First-principles data

* amorphous In-Ga oxide (In:Ga = 1:2), In atom (neighbours O at 2.03, 2.11, 2.13, 2.18 and 2.19 Å; nearest metal Ga at 3.18 Å; 2.44 Å from the defect) at an O vacancy (charge +2; the missing O was bonded to 2 In and 2 Ga; nearest metals Ga at 2.3 Å, In at 2.4 Å, Ga at 2.4 Å, In at 2.4 Å and Ga at 3.3 Å): HSE06 on r²SCAN geometries (remark: such values missed their lab check, which had only other elements; a learned potential made the glass) quadrupole coupling C_Q of ¹¹⁵In 305 MHz, field-gradient asymmetry η 0.77
* amorphous InGaZnO₄ generated with a cooling rate of 3 K/ps, In atom (bonded to 5 O; to 6 O without the defect; 2.40 Å from the defect) at an O vacancy (charge +2; the missing O was bonded to 2 In, 1 Ga and 1 Zn; nearest metals Zn at 2.3 Å, Ga at 2.3 Å, In at 2.4 Å, In at 2.4 Å and Zn at 3.7 Å): HSE06 on r²SCAN geometries (remark: such values missed their lab check, which had only other elements; a learned potential made the glass) quadrupole coupling C_Q of ¹¹⁵In -176 MHz
* amorphous In-Zn-O with In:Zn = 5:1, In atom (bonded to 6 O; 3.09 Å from the defect) at interstitial H (charge -1; as H on metal; nearest metals In at 1.9 Å, In at 1.9 Å, In at 3.1 Å, In at 3.3 Å and Zn at 3.4 Å): LAK on r²SCAN geometries (remark: such values missed their lab check, which had only other elements; a learned potential made the glass; usually not the lowest form at this charge) quadrupole coupling C_Q of ¹¹⁵In -127 MHz
* amorphous In-Ga oxide (In:Ga = 1:1), In atom (bonded to 6 O; 3.29 Å from the defect) at interstitial H (charge -1; as a hydroxyl; nearest metals Ga at 2.6 Å, In at 2.7 Å, In at 2.9 Å, In at 2.9 Å and Ga at 2.9 Å): HSE06 on r²SCAN geometries (remark: such values missed their lab check, which had only other elements; a learned potential made the glass; metals trap two of the electrons, and in HSE06 such forms are almost never as stable as charge +1) quadrupole coupling C_Q of ¹¹⁵In 260 MHz
* amorphous InGaZnO_x (In/Ga/Zn molar ratio 2/1/3), In atom (with a share of the trapped electrons; neighbours O at 2.15, 2.19, 2.24 and 2.24 Å; nearest metal Ga at 2.66 Å; 4.97 Å from the defect) at interstitial H (charge -1; as a hydroxyl; nearest metals Zn at 2.4 Å, Ga at 2.4 Å, In at 2.6 Å, In at 2.8 Å and Zn at 3.0 Å): r2SCAN (remark: such values missed their lab check, which had only other elements; a learned potential made the glass; metals trap two of the electrons, and in HSE06 such forms are almost never as stable as charge +1; the sign means little, as η is near 1) quadrupole coupling C_Q of ¹¹⁵In 237 MHz, field-gradient asymmetry η 0.94
* amorphous In-Ga-O with In:Ga = 3:1, In atom (bonded to 6 O; 2.63 Å from the defect) at interstitial H (charge -1; as a hydroxyl; nearest metals Ga at 2.4 Å, In at 2.6 Å, In at 2.7 Å, In at 2.8 Å and In at 2.9 Å): r2SCAN (remark: such values missed their lab check, which had only other elements; a learned potential made the glass; metals trap two of the electrons, and in HSE06 such forms are almost never as stable as charge +1; includes a lasting rearrangement of the glass) quadrupole coupling C_Q of ¹¹⁵In -239 MHz, field-gradient asymmetry η 0.41
* amorphous In-Ga-Zn oxide (In:Ga:Zn = 3:1:1), In atom (bonded to 6 O at 2.08 to 2.61 Å), defect-free, quenched sample 7: LAK on r²SCAN geometries (remark: such values missed their lab check, which had only other elements; a learned potential made the glass) quadrupole coupling C_Q of ¹¹⁵In 278 MHz
* amorphous In-Ga-O with In:Ga = 2:1, In atom (bonded to 5 O at 2.00 to 2.18 Å) (the lower in coupling of 2 such), quenched sample no. 8, free of defects: r²SCAN with semicore states (remark: such values missed their lab check, which had only other elements; a learned potential made the glass) quadrupole coupling C_Q of ¹¹⁵In 148 MHz